formula & symmetry & functional & theoretical least direct gap [eV] \\
\hline
MoO3·H2O & P-1 & r2SCAN+rVV10 & 3.57 \\